Calculated properties

L12 MnPt3 [Pm-3m], (111) surface, 11.3 Å film / PBE / work function 5.2 eV
B₃P₂N [Cmc2₁, no. 36] / PBE / hole mass (harmonic mean over directions) 0.573 m_e / energy of mixing from BN and BP in the P63mc structure 267.5 meV/atom
MgCdZn2S4 [P3m1], (11-20) surface, 5.9 Å film / HSE06@PBE / theoretical smallest direct gap 3.623 eV
Ba₂LaCu₂TlO₇ [Pmm2, no. 25] / PBEsol / density of states within about 0.4 eV of the Fermi level 0.156 states/eV per atom
Cu3Au-type ScPt₃, (1 1 1) face, 4.6 Å film / PBE / surface energy 1.7 J/m²
MgZn5O6 [P31m] / PBEsol / electron effective mass 0.19 electron masses
ordered CuAl₀.₅In₀.₅Se₂ [I4̄, no. 82] / LDA / theoretical band gap 0.3 eV
Ti3MoCN [Imm2] / PBEsol / lattice constant a 4.132 Å / lattice constant b 4.212 Å / lattice constant c 8.633 Å / density 5.870 g/cm³ / mean distance to the nearest neighbour 2.025 Å / shortest distance between two atoms 2.013 Å